Compound & Space group & Method & 5d-projected electron count per La site in the occupied bands & La 5d-band center vs. E_F (occupied states) [eV] & 4f-projected electron count per La site in the occupied bands & La 4f-band center vs. E_F (occupied states) [eV] & 4d-projected electron count per Ag site in the occupied bands & Ag 4d-band center vs. E_F (occupied states) [eV] \\
\hline
La3Ag4Zn4 & Immm & r2SCAN meta-GGA & 2.6 & -1.89 & 0.2 & -1.41 & 9.8 & -5.10 \\